Simulation summary

| Formula | Space group | Case | Method | Remark | Result |
|---|---|---|---|---|---|
| Li$_{2}$ZnSi | F$\bar{4}$3m, cubic | - | hybrid DFT (HSE06) | - | calculated largest eigenvalue gap in the neighborhood of the Fermi level 0.564 eV; calculated occupied-unoccupied gap 0.564 eV |
| Au$_{6}$Zn$_{8}$Ga(10$\bar{1}$1) slab | R$\bar{3}$, rhombohedral | 11.9 Å thick | DFT-LDA | doubtful: the cells may differ in a second way, such as a distortion that only some of them made, so their differences needn't come from the stated change | density of states within about 0.2 eV of the Fermi energy 0.284 states/eV per atom |
| Y$_{2}$Au$_{2}$Pb | P4$_{2}$/mnm, tetragonal | Sb dopant on a Pb site ($\mathrm{Sb_{Pb}}$), 1/8 substitution | DFT (r2SCAN) | - | substitution energy -0.36 eV |
| Al$_{2}$Si$_{2}$O$_{7}$ | P2$_{1}$/c, monoclinic | - | rigid-ion Morse (force field) | - | incompressibility 152 GPa |
| Hg$_{2}$Mo$_{2}$O$_{7}$ | P$\bar{1}$, triclinic | Ag dopant on a Hg site ($\mathrm{Ag_{Hg}}$) (site 2 of 2), 1/8 substitution | hybrid DFT (HSE06) | - | unit cell dimension a 7.061 angstrom; b-axis length 7.259 angstrom; lattice parameter c 8.380 angstrom; avg. dopant–NN distance 2.223 angstrom; relative change in volume per atom -1.254 % |
| Hf$_{2}$ZnC(0 0 1) slab | Cmcm, orthorhombic | 4.5 Å thick | r2SCAN+SOC | - | electron work function 3.49 eV |
| Mg$_{2}$Au$_{4}$AgAl(11$\bar{2}$0) slab | R$\bar{3}$m, rhombohedral | 11.4 Å thick | hybrid DFT (HSE06) | doubtful: it includes the strain energy of another functional's geometry | specific surface energy 0.89 J/m^2 |
| Ti$_{3}$Au$_{4}$Al | I4/mmm, tetragonal | - | hybrid DFT (HSE06) | doubtful: it includes the strain energy of another functional's geometry | heat of formation -0.43 eV/atom |
| Po3Bi2 | R-3m | sheet, 3 layers | rev-vdW-DF2 | - | electron affinity (EA) 4.86 eV |
| InAu$_{2}$Sb(11$\bar{2}$0) slab | R$\bar{3}$m, rhombohedral | 10.4 Å thick | DFT (r2SCAN) | doubtful: the cell's symmetry or starting geometry may have kept it from a lower structure | electron work function 4.54 eV |
| Sr$_{2}$MgRh$_{4}$Ge$_{3}$ | C222, orthorhombic | Al dopant on a Ge site ($\mathrm{Al_{Ge}}$) (4-fold site), 1/9 substitution | hybrid DFT (HSE06) | - | substitution energy -0.12 eV |
| Nb$_{7}$Ru | I4/mmm, tetragonal | - | PET-OMat-S (machine-learned potential) | without LO-TO splitting | maximum zone-center phonon frequency (no LO-TO splitting) 237 cm-1 |